First-principles data

compound & symmetry & theory & result \\
\hline
NdNiSn & #62 & DFT-r2SCAN & shear modulus 35.0 GPa; elastic modulus 92.2 GPa; ν 0.32; calculated density 8.21 g/cm^3; hydrostatic bulk modulus 84.4 GPa; universal anisotropic index 1.6 \\
YCo2Zn9 & I41/amd & DFT-r2SCAN & formation energy -0.17 eV per atom \\